Simulation summary

Compound, Symmetry, Theory, Result
Cs2NaErCl6, Fm-3m, r2SCAN+rVV10 shifted to the HSE06 gap, onset of direct absorption at 10 per μm 7.05 eV; direct absorption at 589 nm 0.00 per μm; efficiency of an ideal solar cell 0.5 μm thick by direct absorption 0.0 %
Cs3(BH4)(B12H12), P23, r2SCAN shifted to the HSE06 gap, onset of direct absorption at 10 per μm 6.98 eV; direct absorption at 589 nm 0.00 per μm; efficiency of an ideal solar cell 0.5 μm thick by direct absorption 0.0 %
Rb4PbNp3O12, "Im-3m, no. 229", r2SCAN shifted to the HSE06 gap, onset of direct absorption at 10 per μm 4.01 eV; direct absorption at 589 nm 0.00 per μm; efficiency of an ideal solar cell 0.5 μm thick by direct absorption 0.4 %
Y3In5O12, Ia-3d, r2SCAN shifted to the HSE06 gap, onset of direct absorption at 10 per μm 4.37 eV; direct absorption at 589 nm 0.00 per μm; efficiency of an ideal solar cell 0.5 μm thick by direct absorption 0.3 %
Cs2NaAsBr6, "Fm-3m, no. 225", r2SCAN+rVV10 shifted to the HSE06 gap, onset of direct absorption at 10 per μm 3.56 eV; direct absorption at 589 nm 0.00 per μm; efficiency of an ideal solar cell 0.5 μm thick by direct absorption 1.4 %
AuPF6, Fm-3m, r2SCAN shifted to the HSE06 gap, onset of direct absorption at 10 per μm 7.41 eV; direct absorption at 589 nm 0.00 per μm; efficiency of an ideal solar cell 0.5 μm thick by direct absorption 0.3 %
K4W2OCl10, "I4/mmm, no. 139", r2SCAN+U+rVV10 shifted to the HSE06 gap, onset of direct absorption at 10 per μm 1.84 eV; efficiency of an ideal solar cell 0.5 μm thick by direct absorption 16.3 %
C5H3N2S2, "P2_1, no. 4", r2SCAN+rVV10 shifted to the HSE06 gap, onset of direct absorption at 10 per μm 1.61 eV; efficiency of an ideal solar cell 0.5 μm thick by direct absorption 28.2 %
Rb2LiInF6, "Fm-3m, no. 225", r2SCAN shifted to the HSE06 gap, onset of direct absorption at 10 per μm 8.33 eV; direct absorption at 589 nm 0.00 per μm; efficiency of an ideal solar cell 0.5 μm thick by direct absorption 0.0 %
ZnAl2O4 spinel, -, r2SCAN shifted to the HSE06 gap, onset of direct absorption at 10 per μm 6.66 eV; direct absorption at 589 nm 0.00 per μm; efficiency of an ideal solar cell 0.5 μm thick by direct absorption 0.0 %
KU2O6, F-43m, r2SCAN+U shifted to the HSE06 gap, onset of direct absorption at 10 per μm 4.48 eV; direct absorption at 589 nm 0.00 per μm; efficiency of an ideal solar cell 0.5 μm thick by direct absorption 0.3 %
Na6SrI8, "Fm-3m, no. 225", r2SCAN+rVV10 shifted to the HSE06 gap, onset of direct absorption at 10 per μm 5.56 eV; direct absorption at 589 nm 0.00 per μm; efficiency of an ideal solar cell 0.5 μm thick by direct absorption 0.0 %